At the r2SCAN meta-GGA level, a Zn atom (with a share of the trapped electrons; neighbours O at 1.98, 2.01 and 2.08 Å; nearest metal In at 2.68 Å; 1.86 Å from the defect) at an O vacancy holding one H (charge -1; as H on metal; the missing O was bonded to 1 In and 3 Zn; nearest metals Zn at 1.9 Å, Zn at 2.0 Å, Zn at 2.1 Å, In at 2.2 Å and Zn at 3.1 Å) in amorphous InZnO_x (In/Zn = 1/3) (remark: a learned potential made the glass; it may ionize in a larger cell; metals trap two of the electrons, and in HSE06 such forms are almost never as stable as charge +1) shows a gain of s electrons in the atom's sphere (relative to the same atom without the defect) of 0.08.